First-principles data

Cs2Na2OAt2 (space group I4/mmm); DFT (PBEsol); volume 35.9 Å³ per atom
Ta₂HfW₅ (space group Pmm2, No. 25); DFT-LDA; density of states within about 0.2 eV of the Fermi level 0.900 states/eV per atom
NiInSn (space group Ima2); DFT (r2SCAN); volume 18.4 Å³ per atom
Fe₃Ni (space group P6₃/mmc, No. 194); PBEsol+DMFT (remark: not the ground state); largest lasting moment of a d shell in the paramagnet 1.803 μB; largest instantaneous moment of a d shell 2.406 μB; mass enhancement of the quasiparticles 4.115
Sr₂CuAg₃Te₄ (space group C222, No. 21); revTPSS; hole mass (harmonic mean over directions) 0.456 m_e
InHgBi₂As₂ (space group Pm, No. 6), in the CdHgBi₂As₂ lattice; DFT (r2SCAN) (remark: doubtful: this method may have relaxed the cell to another structure than the given one); lowest optical phonon at the zone centre (negative if imaginary) 36.83 cm⁻¹
Sr₂BiO₂ (space group I4/mmm, No. 139); hybrid DFT (HSE06); density of states within about 0.2 eV of the Fermi level 0.385 states/eV per atom
VS (space group P6̄m2, No. 187); DFT (r2SCAN); density of states within about 0.4 eV of the Fermi level 0.689 states/eV per atom; shear modulus (Hill average) 129.1 GPa; Young's modulus (Hill average) 311.8 GPa; elastic constant C11 318.8 GPa; elastic constant C12 89.28 GPa; elastic constant C13 89.07 GPa
NbW3 (space group P4/mmm); hybrid DFT (HSE06); lowest optical phonon at the zone centre (negative if imaginary) 132.4 cm⁻¹
Ga₂Al₄P₃As₃ (space group P4̄m2, No. 115); DFT (PBEsol); mean electron mass 0.30 electron masses
ordered In₀.₅Ga₀.₅BiS (space group Cm, No. 8); DD-r2SCANH; theoretical band gap 1.05 eV
Pb2Ge2SeTe3 (space group R-3m); r2SCAN+rVV10 (remark: doubtful); mean electron mass 0.11 electron masses